Within harmonic transition-state theory on optB88-vdW//rev-vdW-DF2, the reaction Me-amd* → CH3NC(CH3)NCH2* + H* on Ru(10-15) precovered with 17.7 Si per nm² (1.35 nm² cell, Me-amd: N,N'-dimethylacetamidinate) (remark: the same calculation in rev-vdW-DF2 missed its lab check on clean surfaces' barriers; an adsorbed state may be short-lived; the surface itself rearranges; the layer rearranges into a lower form than its reference; the layer is metastable; a lower path, on which other bonds change too, may exist) is found to have a log10 of the reverse rate constant in s⁻¹ at 300 °C, per site at unit coverages of -5.5.